Simulation summary

r²SCAN gives orthorhombic La3Al3Sn2 in Cmcm a volume-normalised absorption cross-section of a small spherical particle in water over 400–700 nm of 15 μm²/μm³ and a volume-normalised absorption cross-section of a small spherical particle in water over 700–1350 nm of 5.8 μm²/μm³.
r²SCAN gives tetragonal LiAgF5 in I-4 a volume-normalised absorption cross-section of a small spherical particle in water over 400–700 nm of 41 μm²/μm³ and a volume-normalised absorption cross-section of a small spherical particle in water over 700–1350 nm of 1.2 μm²/μm³.